Crystal  Symmetry  System  Theory  Result  experimental value
RuCuZn₂  Fm-3m, cubic  -  GGA-PBEsol  lowest optical phonon at the zone centre (negative if imaginary) 167.0 cm⁻¹; electron-phonon coupling constant λ 0.126; electrons' mean free path at 300 K 22.92 nm  -
K₃RbCl₄F₄  Amm2, orthorhombic  -  SevenNet-l3i5 (machine-learned potential)  shear modulus (Hill average) 5.40 GPa; Young's modulus (Hill average) 14.59 GPa; highest zone-centre vibration of the computed cell 423.1 cm⁻¹; energy of mixing from RbClF and KClF in the I4/mmm structure 2.913 meV/atom; Poisson's ratio (Hill average) 0.351; longitudinal speed of sound in a polycrystal 3.131 km/s  -
K₂BaTa₂O₇  I4/mmm, tetragonal  under an applied pressure of 4 GPa  HSE  calculated band gap 3.63 eV  -
rutile hafnium dioxide  -  -  GGA-PBEsol  elastic constant C44 105.1 GPa; highest zone-centre vibration of the computed cell 799.0 cm⁻¹; Poisson's ratio (Hill average) 0.300  HfO2 (phase not stated): Poisson's ratio = 0.25 (bulk value)